Calculated properties

| compound | space group | method | remark | electronic thermal conductivity κ_e at 300 K estimated using the Wiedemann-Franz law [W m⁻¹ K⁻¹] | Pugh ratio (K/G) | speed of sound (longitudinal) [km s⁻¹] | speed of sound (transverse waves) [km s⁻¹] | Debye velocity [km s⁻¹] | Debye characteristic temperature [K] | theoretical minimum κ_L [W m⁻¹ K⁻¹] |
|---|---|---|---|---|---|---|---|---|---|---|
| RuPdP | #216 | r²SCAN | metallic, and in good metals electrons carry most of the heat | 140 | 2.55 | 6.11 | 3.10 | 3.47 | 426 | 1.2 |